crystal & symmetry & case & theory & first-shell N bond distance (max.) [angstrom] & ε$_{zz}$ (z normal to the (001) plane) [%] \\
\hline
Hf$_2$N$_5$Ti$_3$ & C2/m, #12 & (001)-plane biaxial strain: -1% & DFT-r2SCAN & 2.243 & 0.732 \\
C$_3$NTa$_2$W$_2$ & Fmm2, #42 & (001)-plane biaxial strain: -3% & DFT-PBE & 2.218 & 1.938 \\